## gaseous triisopropoxooxovanadium (VO(OiPr)3), V atom (bonded to 4 O), isolated molecule
r²SCAN ΔSCF on r²SCAN+rVV10 geometries results
remark: its lab check passed, but lacked some of these elements; less sure for a transition metal in a compound
core-level V 2p3/2 binding-energy shift (relative to V bonded to O and 3 Cl in gaseous VOCl3): -2.10 eV
initial-state part of the V 2p3/2 shift (relative to V bonded to O and 3 Cl in gaseous VOCl3): -1.89 eV
final-state (screening) part of the V 2p3/2 shift (relative to V bonded to O and 3 Cl in gaseous VOCl3): -0.21 eV

## SiO₂(101) (α-cristobalite, single SiOH: 4.9 nm⁻²), V atom (in C6H14O3V; bonded to 3 O, and to O of the surface) of the adsorbed product of the step O-H* + VO(OiPr)3 → O-VO(OiPr)2* + iPrOH, coverage 0.61 per nm²
r²SCAN ΔSCF on r²SCAN+rVV10 geometries results
remark: not checked against measurements; the product may have lower forms; less sure for a transition metal in a compound
core-level V 2p3/2 binding-energy shift (relative to V bonded to 4 O in gaseous VO(OiPr)3): 0.68 eV
initial-state part of the V 2p3/2 shift (relative to V bonded to 4 O in gaseous VO(OiPr)3): 1.28 eV
final-state (screening) part of the V 2p3/2 shift (relative to V bonded to 4 O in gaseous VO(OiPr)3): -0.60 eV